Simulation summary

| Crystal | Symmetry | Case | Theory | Λ_median of heat-carrying phonons [nm] | Median v_g (heat carriers) [km s⁻¹] | Median lifetime of heat-carrying phonons [ps] |
|---|---|---|---|---|---|---|
| strontium nickel plutonium oxide (SrNiPuO6) | C2/c, no. 15 | at a temperature of 300 K | r2SCAN+U | 26 | 2.4 | 11 |
| calcium manganese chloride (CaMn3Cl8) | R-3m, no. 166 | at a temperature of 300 K | r2SCAN+U+rVV10 | 17 | 2.4 | 6.6 |
| O4SiV2 | Fd-3m, no. 227 | at a temperature of 600 K | r2SCAN+U | 38 | 4.4 | 8.3 |
| CdSeTeZn | Cc, no. 9 | at a temperature of 300 K | r2SCAN+rVV10 | 130 | 1.9 | 62 |